Relaxed structures from a DFT study of the gas-phase ligand exchange MnCp2 + AlCl3 → MnCpCl + AlCpCl2

They can include metastable forms and fragments. Learned potentials proposed many of the starting structures.

A free molecule (5 C, 1 Cl, 5 H and 1 Mn atoms, sextet), relaxed in ωB97X-D3(BJ):
12
pbc="F F F"
Mn -0.526 0.922 -1.047
C 1.09 -0.633 -0.375
H 1.914 -0.928 -1.026
C -0.182 -1.268 -0.296
H -0.504 -2.134 -0.875
C -0.954 -0.587 0.689
H -1.969 -0.841 0.996
C -0.158 0.469 1.219
H -0.457 1.166 2.002
C 1.105 0.441 0.561
H 1.943 1.112 0.753
Cl -1.301 2.282 -2.601

The products' complex (1 Al, 10 C, 3 Cl, 10 H and 1 Mn atoms, sextet), relaxed in ωB97X-D3(BJ):
25
pbc="F F F"
Mn -0.305 1.371 0.149
C -0.396 -3.497 -0.762
H -1.414 -3.642 -1.122
C 0.737 -3.179 -1.558
H 0.733 -3.015 -2.635
C 1.851 -3.008 -0.696
H 2.856 -2.71 -0.995
C 1.413 -3.257 0.639
H 2.023 -3.17 1.537
C 0.031 -3.56 0.597
H -0.61 -3.746 1.458
C -1.533 3.299 -0.549
H -2.246 3.239 -1.372
C -0.148 3.614 -0.662
H 0.384 3.837 -1.588
C 0.416 3.596 0.644
H 1.457 3.801 0.896
C -0.619 3.269 1.566
H -0.511 3.184 2.648
C -1.824 3.088 0.828
H -2.799 2.835 1.246
Al 0.325 -1.488 -0.165
Cl -1.502 -0.735 0.913
Cl 1.68 -0.031 0.886
Cl 0 -0.094 -1.902

The products' complex (1 Al, 10 C, 3 Cl, 10 H and 1 Mn atoms, sextet), relaxed in ωB97X-V:
25
pbc="F F F"
Mn -0.317 1.41 0.156
C -0.391 -3.514 -0.769
H -1.409 -3.665 -1.133
C 0.744 -3.194 -1.562
H 0.745 -3.036 -2.641
C 1.857 -3.024 -0.695
H 2.866 -2.734 -0.993
C 1.415 -3.276 0.638
H 2.024 -3.195 1.54
C 0.031 -3.578 0.593
H -0.611 -3.771 1.453
C -1.546 3.311 -0.538
H -2.271 3.252 -1.353
C -0.164 3.626 -0.669
H 0.358 3.849 -1.602
C 0.415 3.613 0.631
H 1.46 3.822 0.871
C -0.608 3.288 1.566
H -0.487 3.209 2.648
C -1.821 3.105 0.843
H -2.793 2.855 1.274
Al 0.328 -1.497 -0.165
Cl -1.534 -0.737 0.87
Cl 1.654 -0.039 0.941
Cl 0.053 -0.079 -1.904

An intermediate (1 Al, 10 C, 3 Cl, 10 H and 1 Mn atoms, sextet), relaxed in ωB97X-D3(BJ):
25
pbc="F F F"
Mn -0.452 -0.096 0.696
C 1.081 0.858 -1.356
H 1.233 1.775 -0.783
C 0.537 0.788 -2.685
H 0.149 1.636 -3.251
C 0.568 -0.522 -3.107
H 0.224 -0.901 -4.072
C 1.047 -1.361 -2.012
H 1.645 -2.264 -2.198
C 1.422 -0.424 -0.944
H 1.988 -0.696 -0.048
C 0.632 1.444 2.168
H 1.638 1.817 1.97
C 0.306 0.283 2.923
H 1.016 -0.393 3.402
C -1.112 0.167 2.96
H -1.677 -0.619 3.463
C -1.663 1.253 2.225
H -2.724 1.451 2.071
C -0.585 2.041 1.732
H -0.678 2.954 1.141
Al -0.689 -2.176 -1.379
Cl -1.404 -3.745 -2.569
Cl -0.346 -2.699 0.72
Cl -2.154 -0.572 -1.067
